Simulation summary

the reaction Rh(CH2CHCHCH2)(Cp)* + H* → Rh(CH2CHCHCH2)* + CpH* on Rh(100)
functional: rev-vdW-DF2
remark: this method missed its lab check; an adsorbate's ring lies on the surface, and has nearly left its metal; the saddle is only one stage's, and another may be higher; DFT didn't follow the whole path
Ea relative to separately adsorbed reactants: 0.94 eV